Computed values

With r2SCAN, we obtain for LaNiAl$_4$ (space group #51) a La 5d orbital occupancy per atom of 2.5, a mean energy of the filled lanthanum 5d states measured from the Fermi level of -2.51 eV, a La 4f orbital occupancy per atom of 0.2, a mean energy of the filled lanthanum 4f states measured from the Fermi level of -1.70 eV, a Ni 3d orbital occupancy per atom of 8.9 and a mean energy of the filled nickel 3d states measured from the Fermi level of -2.96 eV. With r2SCAN+rVV10, we obtain for Sr$_2$Sn$_2$N (space group #11) an imaginary part of the interband dielectric function at 3 eV of 11 and an imaginary part of the interband dielectric function at 5 eV of 6.3. With r2SCAN, we obtain for Ir$_3$Ga (space group #139) a stiffness matrix element C$_{11}$ of 421 GPa, a stiffness matrix element C$_{12}$ of 257 GPa, a stiffness matrix element C$_{13}$ of 227 GPa, a stiffness matrix element C$_{33}$ of 471 GPa, a stiffness matrix element C$_{44}$ of 162 GPa and a stiffness matrix element C$_{66}$ of 156 GPa. With r2SCAN, we obtain for anti-ThCr2Si2-type Er2BiO2 (space group I4/mmm) a reflectance at 450 nm of 15 %, a reflectance at 550 nm of 51 %, a reflectance at 633 nm of 66 % and a reflectance at 650 nm of 67 %. Calculations on Sr$_4$Rh$_3$O$_{10}$ (space group #139) with r2SCAN yield an average Bader volume of Sr of 16.0 Å3, an average Bader volume of Rh of 10.2 Å3 and an average Bader volume of O of 12.3 Å3. With r2SCAN, we obtain for BaEr2O4 (space group Pnma) a stiffness matrix element C$_{44}$ of 67.3 GPa, a stiffness matrix element C$_{55}$ of 66.5 GPa and a stiffness matrix element C$_{66}$ of 61.5 GPa. With r2SCAN+rVV10, we obtain for TiSnTe6 (space group C2/m) a Ti 3d orbital occupancy per atom of 2.9, a centroid of the occupied Ti 3d PDOS (E$_{VBM}$ = 0) of -1.90 eV, a Sn 5s orbital occupancy per atom of 1.6, a centroid of the occupied Sn 5s PDOS (E$_{VBM}$ = 0) of -6.96 eV, a Sn 5p orbital occupancy per atom of 2.2 and a Te 5s orbital occupancy per atom of 1.9. Calculations on HfPdAu$_2$ (space group #59) with r2SCAN yield an intraband plasma frequency of 4.41 eV, a r.m.s. Fermi speed of 5.73 ×10⁵ m/s, a λ × ρ$_0$ of 16.0 ×10⁻¹⁶ Ω m², a minimum plasma frequency of 3.50 eV, a maximum plasma frequency of 5.17 eV and a product of resistivity and electron mean free path along the most favourable axis of 11.4 ×10⁻¹⁶ Ω m².